- WGe2 [I4/mmm]: r2SCAN + SOC (remark: The undoped crystal's own electrons and holes change the coefficient by 10 μV/K or more up to 10²¹ per cm³ at 300 K, up to 10²¹ at 600 K and up to 10²¹ at 900 K, and the second set's often at heavier doping and lower temperature too. Those values, of which some even have their sign reversed, hang on the overlap, and on giving electrons and holes the same relaxation time. HSE06 gives these bands no gap) Seebeck coefficient at zero doping and T = 300 K -6 μV/K, Seebeck coefficient at zero doping and T = 600 K -13 μV/K, Seebeck coefficient at zero doping and T = 900 K -18 μV/K
- ErAgSi [No. 189]: hybrid DFT (HSE06) Seebeck coefficient at zero doping and T = 300 K -18 μV/K, Seebeck coefficient at zero doping and T = 600 K -19 μV/K, Seebeck coefficient at zero doping and T = 900 K -13 μV/K
- AgScHfS$_4$ [No. 74]: HSE06 + SOC Seebeck coefficient at zero doping and T = 900 K -140 μV/K
- β-zirconium nitride iodide: HSE06 + SOC Seebeck coefficient at zero doping and T = 600 K 138 μV/K, Seebeck coefficient at zero doping and T = 900 K 62 μV/K